Na_Zn at the 180° domain wall parallel to (21-30) in hexagonal wurtzite ZnO, kinked IDB*, kink spacing 2½ cells, migrating by kink motion, charge state -1, one defect per 89 Å² of wall
functional: HSE06 on r²SCAN+rVV10 geometries
remark: not checked against measurements; uncorrected for its images' field, which can attract the wall
activation energy of the single wall step that crosses the defect, taken in the easier direction: 0.417 eV
barrier to the wall stepping through the defect in the less favourable direction: 0.421 eV
overall activation energy for the domain wall to cross the defect, easier direction: 0.619 eV
overall energy barrier for the domain wall to pass the defect, harder direction: 0.672 eV

Li_Al at the 180° domain wall parallel to (10-10) in hexagonal wurtzite AlN, inversion domain boundary of zigzag IDB* type, charge state -2, wall area per defect 185 Å², wall advancing as a flat plane
functional: HSE06 on r²SCAN+rVV10 geometries
remark: not checked against measurements; uncorrected for its images' field, which can attract the wall
activation energy of the single wall step that crosses the defect, taken in the easier direction: 4.649 eV
barrier to the wall stepping through the defect in the less favourable direction: 5.107 eV
overall activation energy for the domain wall to cross the defect, easier direction: 6.214 eV
overall energy barrier for the domain wall to pass the defect, harder direction: 6.214 eV

La in place of Hf at the 180° domain wall on (010) in polar orthorhombic (Pca21) HfO2, with the tetragonal pattern reversed and the polar layers in register, which is locally Pbca, at -2% biaxial strain across the polar axis, charge -1, defect at (0, 0, 0) of the non-polar parent's cell, one defect per 52 Å² of wall, wall moving with oxygen crossing the cation plane
functional: LDA on r²SCAN+rVV10 geometries
remark: not checked against measurements; uncorrected for its images' field, which can attract the wall
activation energy of the single wall step that crosses the defect, taken in the easier direction: 0.668 eV
barrier to the wall stepping through the defect in the less favourable direction: 0.785 eV
overall activation energy for the domain wall to cross the defect, easier direction: 0.943 eV
overall energy barrier for the domain wall to pass the defect, harder direction: 1.010 eV

180° domain wall on (010) in ferroelectric orthorhombic Pca2_1 ZrO2 with Sr substituted for Zr at the wall, no sign change of the tetragonal X_2⁻ mode, polar layers in register, net charge -2, defect at fractional position (0, 0, 0) of the nonpolar parent, wall area 54 Å² per defect, wall migration by the shift-inside path (O stays in its cation tetrahedron)
functional: LDA on r²SCAN+rVV10 geometries
remark: not checked against measurements; the periodic cell distorts the wall's potential step; the wall slides freely from some places; uncorrected for its images' field, which can attract the wall; may be far too low, as this method favours a form midway through the step
activation energy of the single wall step that crosses the defect, taken in the easier direction: 0.069 eV
barrier to the wall stepping through the defect in the less favourable direction: 0.158 eV